Simulation summary

BiTeS (space group C2/m), (001) surface, 22.5 Å film / hybrid DFT (HSE06) / calculated smallest valence-to-conduction band gap at the same k-point 0.605 eV
tetragonal Ge₂InMgPd₈Pt₂ (space group I4/mmm) / DFT (PBEsol) / electronic density of states near the Fermi level (within about 0.4 eV) 0.642 states/eV per atom / energy of mixing ΔE_mix (reference states: PtPd₄InGe and PtPd₄MgGe, both in space group P4/mmm) -2.718 meV atom⁻¹
rhombohedral Al₅GaN₅P (space group R3), point defect As_N (site 2 of 3), on 1 of 10 sublattice sites / evGW0@r2SCAN / calculated widest gap in the density of states around EF 2.682 eV / calculated E_gap (HOMO-LUMO) 2.682 eV
pyrite-type PbO2 (space group Pa-3), Ag substituting for Pb, 1 in 8 / DFT (PBEsol) (remark: doubtful) / ΔE_sub 3.98 eV
orthorhombic Rh₄ScSn₇ (space group Amm2), long dopant–dopant distance / hybrid DFT (HSE06) / electronic density of states near the Fermi level (within about 0.4 eV) 0.333 states/eV per atom
tetragonal GaIr₂W (space group P4/mmm), (110) facet, film 10.0 angstroms in thickness / MS-PBEl / work function 4.71 eV
rhombohedral HfO₃Zn (space group R3c) / AK13 / calculated band gap Eg 4.85 eV
monoclinic GeSb₄SnTe₈ (space group Pm), point defect V_Te× (site 2 of 8), 28-atom simulation cell, with respect to the elemental phases / r2SCAN+D3(BJ) / defect formation enthalpy ΔHf 1.59 eV
RbNbCl6 (space group R-3), (11-20) surface, 9.4 Å film / N12-SX / ionization potential 8.36 eV
trigonal BaH₆MgSr (space group P3m1) / r2SCAN+D3(BJ) / volume per atom 12.9 Å3/atom
trigonal GeHgTe (space group P3m1), point defect Ga_Hg, 16.7% Ga doping / r2SCAN+rVV10 / electronic density of states near the Fermi level (within about 0.4 eV) 0.311 states/eV per atom
orthorhombic Ga₄InTe₇ (space group Pmn2₁) / DFT (r2SCAN) / unit-cell parameter a 17.30 Å / unit-cell edge length b 7.023 Å / unit cell dimension c 6.894 Å
Sc5RuAl4 (space group P4/mmm), (110) surface, 4.7 Å film / DFT (PBEsol) / electronic density of states near the Fermi level (within about 0.2 eV) 0.810 states/eV per atom
tetragonal Cd₄MnSe₄Te (space group I-4), point defect I_Te, on 1 of 4 sublattice sites / HISS / calculated widest gap in the density of states around EF 1.665 eV / maximum site-projected spin moment 4.589 μB
orthorhombic Al₄Pt₂TiW (space group Pmm2), point defect In_Al (site 2 of 4), on 1 of 16 sublattice sites / DFT (PBEsol) / ΔE_sub 1.26 eV
monoclinic AlAs₅Ga₃In₃P₂ (space group Cm) / MACE-MPA-0 (machine-learned potential) / compression modulus 63 GPa